At the HSE06 hybrid DFT level, tetragonal Mg8ZnV6O24 in I-4 shows a theoretical band gap of 4.8 eV.
At the HSE06 hybrid DFT level, rhombohedral Bi4CuRh4SnIr3Te3Se8 in R3 shows a theoretical band gap of 0.6 eV.
At the r2SCAN+rVV10 level, tetragonal TlLaGa4I8 in I-4 shows a theoretical band gap of 2.4 eV.
At the HSE06 hybrid DFT level, orthorhombic Ca3Co2O7 in Cmc2_1 shows a theoretical band gap of 1.7 eV.
According to HSE06 hybrid DFT, rhombohedral Sm6TaO12 in R-3 (remark: 4f levels left out) has a theoretical band gap of 1.7 eV.
According to HSE06 hybrid DFT, orthorhombic Ca2Ga2O5 in Pbcm has a theoretical band gap of 4.0 eV.
At the GGA-PBEsol level, orthorhombic CoNiP4 in P2_12_12 shows a theoretical band gap of 0.0 eV.
According to HSE06 hybrid DFT, orthorhombic BaZnO2 in Pbca has a theoretical band gap of 4.2 eV.
At the HSE06 hybrid DFT level, orthorhombic Os3Te2Se4 in Pbca shows a theoretical band gap of 0.3 eV.
At the DD-RSH-CAM with spin-orbit coupling level, tetragonal Cu2GaAlSe4 in I-42m shows a theoretical band gap of 1.8 eV. Measurements on CuAl0.5Ga0.5Se2 (alloy) find a band gap of 2.21 eV (single crystal, 10 K, from A exciton series, wavelength-modulated reflectivity).
According to r2SCAN meta-GGA, rhombohedral Y2CoIrH12 in R-3m has a theoretical band gap of 2.0 eV.
According to HSE06 hybrid DFT, orthorhombic Li2CuVSe2S2 in Pmm2 has a theoretical band gap of 2.2 eV.
At the HSE06 hybrid DFT level, FrPbF3 in R3m shows a theoretical band gap of 4.2 eV.
According to HSE06 hybrid DFT, RuSeS in P213 has a theoretical band gap of 1.7 eV.
At the HSE06 hybrid DFT level, TlSe-type TlS shows a theoretical band gap of 1.1 eV. Experiment gives it a band gap of 0.9 eV.
At the HSE06 hybrid DFT level, rhombohedral Bi4CuSnIr7Se11 in R3 shows a theoretical band gap of 1.0 eV.